Simulation summary

| formula | symmetry | case | lab value | functional | calculated direct gap E$_g$,dir [eV] |
|---|---|---|---|---|---|
| MgZrO$_3$ | #99 | - | - | GW (G₀W₀@PBE) | 3.964 |
| wurtzite LiBr | - | -1.5% uniaxial strain along [1-100] | unstrained LiBr (rock salt, Fm-3m): band gap 7.6 eV (mostly low-temperature values) | B3PW91 | 6.633 |